At the HSE06+rVV10 on r²SCAN+rVV10 geometries level, one Ti atom on free-standing pristine monolayer InSe (remark: not checked against measurements; a trap on the path costs more to leave; the highest hop lies on one face, not in the crossing; assumes that the spin changes freely) shows an out-of-plane migration barrier through the layer from the landing site of 0.04 eV.

At the rev-vdW-DF2 on r²SCAN+rVV10 geometries level, one Cd atom on free-standing pristine monolayer 1H-WSe2 (remark: not checked against measurements) shows an out-of-plane migration barrier through the layer from the landing site of 6.33 eV.

At the rev-vdW-DF2 on r²SCAN+rVV10 geometries level, lone molybdenum atom on a free-standing one-layer 1H-WS2 membrane with a top-side S vacancy dimer (remark: not checked against measurements; assumes that the spin changes freely) shows a permeation barrier through the sheet from the upper side, relative to the adsorption site where the atom lands of 4.00 eV and an activation energy for passing through the sheet from below, starting from the landing site of 1.14 eV.

At the rev-vdW-DF2 on r²SCAN+rVV10 geometries level, single In atom on a pristine 2D GaS sheet, one monolayer thick and freestanding (remark: not checked against measurements) shows an out-of-plane migration barrier through the layer from the landing site of 3.30 eV.